Relaxed structures from a DFT study of interstitial Zn at the Al core of the 30° Shockley partial in AlSb (F-43m)

They can include metastable forms and reference structures, such as a clean host or a free molecule. Learned potentials proposed many of the starting structures, and made any amorphous part.

The defect in the dipole's cell (Al288Sb288Zn), relaxed in r2SCAN:
577
Lattice="23.3494 -21.4254 1.0394 22.1577 21.4254 -0.9375 0 0 17.4789" pbc="T T T"
Sb 13.613 10.25 -0.403
Al 16.156 11.132 -0.265
Al 31.294 11.138 -0.329
Sb 18.732 6.683 -0.214
Sb 26.313 6.664 -0.182
Al 21.263 7.562 -0.179
Al 28.828 7.551 -0.242
Sb 21.232 10.236 -0.193
Sb 28.791 10.224 -0.244
Al 23.757 11.121 -0.188
Sb 16.184 13.815 -0.236
Al 18.724 14.697 -0.158
Al 26.274 14.688 -0.181
Al 18.804 4.011 -0.142
Al 26.396 3.99 -0.122
Sb 23.756 13.797 -0.148
Sb 18.793 17.374 -0.064
Sb 26.3 17.364 -0.097
Al 24.003 0.43 0.035
Al 16.574 0.456 0.044
Al 21.331 18.282 -0.038
Sb 14.119 -0.488 0.134
Al 29.259 -3.099 0.249
Al 14.143 -3.17 0.298
Sb 34.458 -3.906 0.407
Al 11.685 -6.869 0.5
Al 34.445 -6.612 0.517
Sb 11.713 -4.239 0.507
Sb 9.136 -7.632 0.642
Al 6.644 -3.149 0.771
Al 37.012 -3.068 0.904
Sb 6.698 -0.456 0.931
Al 4.25 0.487 1.044
Sb 44.897 -0.461 1.166
Al 42.397 0.449 1.233
Sb 4.61 3.144 1.319
Sb 37.179 -0.395 1.382
Al 7.178 4.014 1.393
Sb 7.239 6.694 1.493
Al 37.598 4.083 1.623
Sb 37.62 6.743 1.658
Al 9.791 7.551 1.699
Sb 12.441 3.074 1.824
Al 32.582 7.62 1.806
Sb 32.568 10.28 1.833
Al 12.346 11.175 1.757
Sb 35.081 3.284 1.864
Al 14.97 4.005 1.949
Sb 14.913 6.682 1.865
Sb 30.095 6.671 1.933
Sb 17.431 10.246 1.932
Al 27.532 11.113 1.949
Sb 10.437 -0.67 1.996
Al 30.183 3.991 1.966
Sb 22.529 6.67 2.013
Al 17.45 7.569 1.956
Al 25.051 7.554 2.002
Sb 25.014 10.228 1.993
Al 19.966 11.128 1.99
Sb 19.98 13.806 2.029
Sb 27.522 13.785 1.986
Al 22.508 14.697 2.047
Sb 32.757 -0.443 2.065
Sb 20.079 3.114 2.065
Sb 27.67 3.1 2.06
Al 22.603 3.996 2.076
Sb 22.562 17.374 2.14
Al 25.085 18.282 2.115
Sb 25.3 -0.459 2.217
Al 20.239 0.445 2.239
Al 27.816 0.422 2.151
Sb 17.731 -0.451 2.289
Al 12.822 0.448 2.251
Sb 20.399 -18.297 2.398
Al 22.92 -17.389 2.359
Sb 22.992 -14.713 2.441
Al 22.991 -6.688 2.446
Sb 22.93 -4.015 2.373
Al 17.879 -3.123 2.401
Al 25.452 -3.128 2.374
Al 17.974 -13.805 2.508
Al 25.521 -13.82 2.451
Sb 17.978 -11.134 2.533
Sb 25.549 -11.143 2.481
Al 28.083 -10.253 2.528
Al 20.494 -10.248 2.484
Sb 20.471 -7.576 2.464
Sb 28.08 -7.575 2.497
Al 15.421 -6.707 2.549
Sb 15.378 -4.032 2.498
Sb 30.581 -3.991 2.469
Al 33.116 -3.053 2.538
Al 30.613 -6.67 2.577
Al 10.4 -3.284 2.619
Sb 33.167 -11.177 2.686
Al 12.936 -10.289 2.676
Sb 12.922 -7.626 2.71
Sb 35.717 -7.552 2.735
Al 35.053 0.724 2.749
Al 7.873 -6.756 2.84
Sb 7.886 -4.092 2.904
Al 38.265 -6.694 2.975
Al 8.163 0.458 3.001
Sb 38.323 -4.01 3.066
Al 40.889 -3.144 3.168
Sb 3.082 -0.461 3.236
Al 0.59 0.459 3.299
Sb 41.148 -0.474 3.399
Al 38.654 0.41 3.531
Sb 8.502 3.084 3.561
Sb 38.807 3.109 3.763
Al 11.08 3.913 3.941
Sb 11.076 6.617 3.914
Al 36.367 7.61 3.866
Sb 33.828 6.824 4
Al 13.611 7.554 4.026
Sb 13.613 10.249 3.967
Al 31.307 11.141 4.036
Al 33.846 4.187 4.062
Al 28.834 7.564 4.12
Sb 28.797 10.237 4.123
Al 16.153 11.138 4.105
Sb 16.174 13.823 4.135
Sb 16.257 3.113 4.175
Sb 31.416 3.107 4.169
Al 18.794 4.001 4.23
Al 26.396 3.993 4.233
Sb 18.726 6.676 4.156
Sb 26.32 6.669 4.183
Al 21.257 7.559 4.191
Sb 21.232 10.235 4.176
Al 23.758 11.124 4.182
Sb 23.768 13.802 4.22
Al 18.716 14.698 4.216
Al 26.289 14.696 4.187
Al 31.545 0.413 4.296
Sb 23.881 3.107 4.268
Sb 18.774 17.375 4.317
Sb 26.342 17.376 4.269
Al 21.311 18.28 4.338
Sb 21.534 -0.454 4.413
Sb 29.036 -0.455 4.388
Al 16.408 0.449 4.441
Al 24.038 0.436 4.388
Sb 24.166 -18.289 4.538
Al 21.661 -3.125 4.548
Al 19.153 -17.396 4.604
Al 26.703 -17.383 4.552
Sb 26.782 -14.708 4.64
Al 21.734 -13.82 4.635
Sb 24.262 -7.577 4.64
Sb 19.151 -4.019 4.583
Sb 26.737 -4.019 4.582
Al 29.265 -3.116 4.618
Sb 13.879 -0.47 4.561
Sb 19.216 -14.717 4.676
Al 29.321 -13.821 4.707
Sb 21.753 -11.143 4.666
Sb 29.361 -11.139 4.726
Al 16.721 -10.255 4.73
Al 24.277 -10.253 4.662
Sb 16.698 -7.585 4.718
Al 19.21 -6.691 4.651
Al 26.792 -6.692 4.666
Al 14.099 -3.14 4.672
Sb 14.215 -11.16 4.828
Al 31.902 -10.248 4.845
Sb 31.919 -7.553 4.786
Sb 34.493 -3.912 4.783
Al 11.626 -6.696 4.877
Al 34.456 -6.616 4.89
Sb 11.591 -3.998 4.891
Sb 9.13 -7.616 5.011
Al 6.71 -3.156 5.136
Sb 6.976 -0.472 5.241
Al 37.069 -3.104 5.265
Al 35.114 0.721 5.344
Al 4.446 0.456 5.375
Sb 44.825 -0.463 5.56
Al 42.33 0.451 5.638
Sb 37.438 -0.477 5.739
Sb 4.639 3.128 5.679
Al 7.196 4.005 5.743
Sb 7.249 6.687 5.85
Al 37.61 4.088 5.969
Sb 37.63 6.747 6.03
Al 9.797 7.55 6.061
Al 12.346 11.172 6.128
Sb 12.401 3.048 6.216
Sb 35.118 3.252 6.172
Sb 14.901 6.663 6.238
Al 32.574 7.636 6.209
Sb 32.563 10.293 6.215
Al 14.948 3.98 6.328
Al 30.143 4.008 6.337
Sb 30.086 6.684 6.303
Al 17.441 7.558 6.326
Sb 17.428 10.238 6.298
Al 27.531 11.108 6.319
Sb 20.085 3.115 6.43
Sb 27.642 3.106 6.433
Al 22.607 3.998 6.442
Sb 22.53 6.671 6.381
Al 25.052 7.552 6.368
Sb 25.013 10.226 6.362
Al 19.964 11.122 6.358
Sb 19.983 13.8 6.394
Sb 27.516 13.779 6.361
Al 22.511 14.695 6.412
Sb 32.936 -0.406 6.466
Sb 22.57 17.373 6.499
Al 25.093 18.286 6.47
Sb 17.759 -0.456 6.59
Sb 25.275 -0.462 6.6
Al 20.258 0.446 6.571
Al 27.778 0.433 6.561
Al 22.912 -17.387 6.734
Sb 22.927 -4.016 6.748
Al 25.449 -3.13 6.747
Sb 20.39 -18.296 6.775
Sb 22.988 -14.711 6.813
Al 25.515 -13.813 6.823
Sb 20.47 -7.574 6.841
Al 22.991 -6.688 6.82
Sb 15.38 -4.038 6.838
Sb 30.59 -3.988 6.838
Al 17.88 -3.127 6.755
Al 12.665 0.429 6.803
Al 17.981 -13.8 6.876
Sb 17.98 -11.13 6.908
Sb 25.549 -11.137 6.85
Al 20.497 -10.246 6.856
Al 28.083 -10.249 6.9
Sb 28.083 -7.57 6.866
Al 15.427 -6.711 6.904
Al 30.619 -6.671 6.945
Al 33.124 -3.053 6.888
Al 12.935 -10.291 7.011
Sb 12.925 -7.63 7.005
Sb 33.169 -11.179 7.054
Sb 35.716 -7.558 7.111
Al 7.868 -6.767 7.22
Al 10.374 -3.28 7.194
Sb 7.864 -4.106 7.312
Al 38.263 -6.7 7.36
Sb 38.314 -4.019 7.469
Sb 3.126 -0.454 7.529
Al 40.873 -3.136 7.554
Al 0.628 0.459 7.617
Al 8.003 0.486 7.556
Sb 10.37 -0.662 7.809
Sb 41.076 -0.461 7.822
Al 38.577 0.47 7.975
Sb 8.463 3.114 7.953
Sb 38.794 3.146 8.142
Al 36.361 7.62 8.232
Al 11.057 3.927 8.323
Sb 11.066 6.626 8.287
Sb 13.615 10.246 8.336
Al 33.856 4.078 8.367
Sb 33.847 6.745 8.359
Al 13.607 7.553 8.396
Al 31.292 11.141 8.412
Sb 16.279 3.114 8.542
Sb 31.386 3.136 8.529
Sb 18.732 6.684 8.525
Al 28.823 7.554 8.497
Sb 21.231 10.236 8.546
Sb 28.789 10.227 8.495
Al 16.157 11.129 8.475
Sb 16.186 13.811 8.504
Al 31.585 0.47 8.596
Sb 23.869 3.104 8.642
Al 18.805 4.012 8.597
Al 26.383 3.994 8.616
Sb 26.309 6.667 8.557
Al 21.263 7.562 8.56
Al 23.757 11.121 8.552
Sb 23.756 13.797 8.592
Al 18.726 14.695 8.582
Al 26.274 14.687 8.558
Sb 26.3 17.363 8.642
Sb 29.083 -0.451 8.737
Sb 18.795 17.372 8.677
Al 21.333 18.281 8.703
Sb 21.488 -0.453 8.791
Al 24 0.432 8.768
Al 16.573 0.457 8.784
Sb 24.177 -18.29 8.9
Al 26.713 -17.387 8.908
Al 21.648 -3.124 8.918
Sb 14.118 -0.488 8.873
Al 19.151 -17.392 8.98
Sb 19.215 -14.714 9.048
Sb 26.786 -14.711 9
Al 21.733 -13.819 9.008
Sb 21.756 -11.143 9.036
Al 24.28 -10.252 9.034
Sb 24.267 -7.576 9.01
Al 19.197 -6.688 9.023
Al 26.795 -6.689 9.036
Sb 19.134 -4.014 8.954
Sb 26.741 -4.015 8.951
Al 14.142 -3.17 9.037
Al 29.27 -3.116 8.987
Al 29.328 -13.833 9.07
Sb 29.361 -11.148 9.094
Al 16.708 -10.253 9.101
Sb 16.681 -7.581 9.092
Sb 14.191 -11.136 9.198
Al 31.9 -10.255 9.214
Sb 31.913 -7.561 9.157
Al 11.685 -6.869 9.239
Sb 11.712 -4.239 9.247
Sb 34.467 -3.915 9.153
Al 34.446 -6.619 9.259
Sb 9.135 -7.63 9.382
Al 6.644 -3.15 9.511
Al 37.028 -3.073 9.647
Sb 6.698 -0.457 9.671
Al 4.249 0.486 9.784
Sb 44.904 -0.463 9.908
Al 42.405 0.447 9.978
Sb 37.209 -0.414 10.104
Sb 4.61 3.143 10.06
Al 7.178 4.013 10.133
Sb 7.239 6.692 10.233
Al 37.582 4.081 10.357
Sb 37.621 6.742 10.397
Al 9.791 7.549 10.439
Sb 35.074 3.267 10.549
Al 12.347 11.166 10.496
Sb 12.442 3.074 10.563
Sb 14.913 6.682 10.605
Al 32.581 7.623 10.551
Sb 32.566 10.283 10.574
Sb 10.437 -0.67 10.735
Al 14.971 4.005 10.689
Al 30.151 4.005 10.736
Sb 30.09 6.681 10.674
Al 17.45 7.568 10.697
Al 25.05 7.553 10.745
Sb 17.432 10.245 10.673
Sb 25.014 10.227 10.733
Al 19.966 11.127 10.73
Al 27.531 11.113 10.69
Sb 27.521 13.785 10.725
Sb 32.741 -0.457 10.815
Sb 20.079 3.114 10.805
Sb 27.648 3.106 10.805
Al 22.604 3.997 10.819
Sb 22.528 6.67 10.754
Sb 19.981 13.804 10.77
Al 22.508 14.696 10.788
Al 27.798 0.433 10.913
Sb 22.562 17.373 10.881
Al 25.085 18.281 10.856
Sb 17.731 -0.45 11.028
Sb 25.29 -0.461 10.951
Al 12.822 0.448 10.991
Al 20.239 0.445 10.978
Sb 20.403 -18.298 11.14
Al 22.922 -17.39 11.1
Sb 22.928 -4.016 11.111
Al 17.879 -3.123 11.141
Al 25.45 -3.13 11.116
Sb 22.993 -14.714 11.182
Al 17.973 -13.804 11.246
Al 25.521 -13.822 11.191
Sb 25.547 -11.145 11.221
Al 20.494 -10.248 11.223
Sb 20.471 -7.576 11.204
Sb 28.073 -7.581 11.237
Al 22.991 -6.688 11.186
Sb 15.378 -4.032 11.237
Sb 30.563 -4.01 11.215
Sb 17.977 -11.135 11.273
Al 28.08 -10.259 11.267
Al 15.421 -6.707 11.289
Al 30.606 -6.687 11.317
Al 33.089 -3.079 11.264
Al 35.057 0.717 11.3
Sb 33.167 -11.18 11.426
Al 12.935 -10.289 11.416
Sb 12.921 -7.626 11.45
Al 10.4 -3.284 11.358
Sb 35.72 -7.564 11.473
Al 7.873 -6.756 11.581
Sb 7.886 -4.092 11.644
Al 38.267 -6.704 11.718
Al 8.163 0.458 11.74
Sb 38.327 -4.024 11.809
Al 40.889 -3.146 11.908
Sb 3.082 -0.461 11.978
Al 0.59 0.458 12.043
Sb 41.147 -0.475 12.14
Al 38.647 0.396 12.252
Sb 8.502 3.084 12.301
Sb 38.799 3.097 12.494
Al 36.363 7.606 12.601
Al 11.08 3.912 12.681
Al 33.854 4.172 12.736
Sb 11.076 6.616 12.654
Sb 33.826 6.813 12.74
Sb 13.614 10.247 12.708
Al 13.611 7.553 12.766
Al 16.153 11.136 12.847
Al 31.307 11.141 12.778
Sb 16.258 3.113 12.915
Sb 31.414 3.108 12.906
Sb 18.726 6.675 12.897
Sb 26.32 6.668 12.926
Al 21.258 7.558 12.932
Al 28.833 7.566 12.867
Sb 21.233 10.234 12.916
Sb 28.797 10.239 12.864
Al 23.758 11.123 12.922
Sb 16.175 13.82 12.878
Al 26.289 14.696 12.928
Al 31.492 0.413 12.996
Sb 23.881 3.107 13.013
Al 18.794 4 12.972
Al 26.397 3.992 12.995
Sb 23.768 13.801 12.96
Al 18.716 14.697 12.957
Sb 26.343 17.376 13.009
Sb 28.999 -0.461 13.142
Al 24.037 0.436 13.132
Sb 18.774 17.374 13.057
Al 21.31 18.28 13.078
Sb 21.533 -0.455 13.152
Al 16.409 0.449 13.181
Sb 24.166 -18.29 13.279
Al 19.143 -17.401 13.34
Al 26.702 -17.384 13.292
Sb 19.15 -4.02 13.322
Sb 26.729 -4.023 13.325
Al 21.661 -3.126 13.288
Sb 13.88 -0.469 13.3
Sb 19.212 -14.721 13.414
Sb 26.781 -14.709 13.38
Al 21.73 -13.823 13.374
Al 29.321 -13.823 13.447
Sb 21.75 -11.146 13.405
Al 24.274 -10.255 13.402
Sb 24.258 -7.581 13.38
Al 19.209 -6.692 13.391
Al 26.787 -6.696 13.408
Al 14.1 -3.14 13.411
Al 29.255 -3.12 13.365
Sb 29.359 -11.141 13.466
Al 16.719 -10.257 13.469
Sb 16.697 -7.587 13.458
Sb 31.916 -7.558 13.526
Sb 34.486 -3.923 13.507
Sb 14.213 -11.163 13.568
Al 31.9 -10.252 13.585
Al 11.626 -6.696 13.617
Al 34.454 -6.623 13.62
Sb 11.591 -3.998 13.631
Sb 9.13 -7.616 13.751
Al 6.71 -3.156 13.876
Al 35.074 0.682 13.906
Al 37.062 -3.104 13.996
Sb 6.977 -0.473 13.981
Al 4.447 0.455 14.116
Sb 44.82 -0.463 14.302
Al 42.321 0.449 14.378
Sb 4.64 3.128 14.419
Sb 37.402 -0.471 14.46
Al 7.197 4.005 14.483
Sb 7.25 6.687 14.59
Al 37.595 4.068 14.696
Sb 37.62 6.731 14.765
Al 9.797 7.551 14.801
Sb 35.1 3.209 14.872
Al 32.576 7.629 14.949
Al 12.346 11.174 14.867
Sb 12.401 3.048 14.956
Sb 14.9 6.664 14.979
Sb 30.089 6.679 15.043
Sb 17.428 10.238 15.04
Sb 32.566 10.287 14.954
Sb 32.899 -0.431 15.129
Al 14.948 3.98 15.068
Al 30.172 4.002 15.101
Sb 22.531 6.669 15.122
Al 17.441 7.558 15.066
Al 25.053 7.552 15.111
Sb 25.013 10.225 15.102
Al 19.964 11.122 15.098
Al 27.531 11.108 15.061
Sb 19.983 13.8 15.134
Sb 27.516 13.779 15.101
Sb 20.085 3.114 15.172
Sb 27.662 3.099 15.181
Al 22.608 3.996 15.187
Al 22.511 14.696 15.152
Sb 22.57 17.373 15.239
Al 25.093 18.286 15.21
Sb 17.761 -0.456 15.33
Sb 25.269 -0.463 15.342
Al 20.261 0.445 15.313
Al 27.775 0.422 15.34
Sb 20.383 -18.298 15.512
Al 22.907 -17.389 15.473
Sb 22.925 -4.019 15.488
Al 17.881 -3.128 15.495
Al 25.446 -3.131 15.493
Al 12.666 0.429 15.543
Sb 22.986 -14.713 15.552
Al 17.972 -13.81 15.613
Al 25.514 -13.814 15.562
Sb 17.976 -11.138 15.647
Sb 25.547 -11.138 15.59
Al 20.492 -10.251 15.595
Al 28.082 -10.25 15.639
Sb 20.467 -7.578 15.58
Sb 28.082 -7.572 15.606
Al 15.427 -6.711 15.643
Al 22.988 -6.691 15.56
Sb 15.38 -4.038 15.578
Sb 30.581 -3.986 15.582
Al 33.117 -3.059 15.606
Sb 12.925 -7.631 15.744
Al 30.616 -6.667 15.683
Sb 33.168 -11.178 15.794
Al 12.935 -10.292 15.75
Sb 35.714 -7.554 15.849
Al 10.374 -3.28 15.933
Al 7.868 -6.767 15.96
Al 38.259 -6.695 16.099
Sb 7.865 -4.106 16.052
Sb 38.306 -4.011 16.206
Al 40.868 -3.137 16.291
Sb 3.125 -0.453 16.269
Al 8.004 0.487 16.296
Al 0.626 0.459 16.356
Sb 10.371 -0.662 16.549
Sb 41.055 -0.46 16.56
Al 38.55 0.469 16.702
Sb 8.464 3.115 16.692
Sb 38.78 3.142 16.877
Sb 11.067 6.627 17.027
Al 36.367 7.624 16.968
Al 11.057 3.928 17.063
Al 33.859 4.071 17.107
Sb 33.861 6.744 17.097
Al 13.607 7.556 17.136
Zn 31.562 0.45 17.298
Al 34.546 0.945 17.259
Sb 16.278 3.113 17.281
Sb 31.421 3.085 17.261
Sb 23.878 3.103 17.384
Sb 21.489 -0.453 17.534
Sb 29.112 -0.452 17.481
Sb 24.175 -18.29 17.638
Al 26.712 -17.386 17.647
Al 19.143 -17.395 17.718
Sb 26.785 -14.71 17.739
Al 21.729 -13.822 17.746
Sb 24.263 -7.582 17.749
Sb 19.134 -4.014 17.694
Sb 26.739 -4.023 17.692
Al 21.648 -3.124 17.659
Sb 19.209 -14.717 17.786
Al 29.328 -13.832 17.81
Sb 21.752 -11.147 17.775
Sb 29.362 -11.147 17.833
Al 16.711 -10.252 17.839
Al 24.276 -10.255 17.773
Sb 16.682 -7.58 17.831
Al 19.197 -6.688 17.762
Al 26.791 -6.693 17.776
Sb 14.195 -11.133 17.937
Sb 31.912 -7.556 17.896
Al 31.9 -10.251 17.953
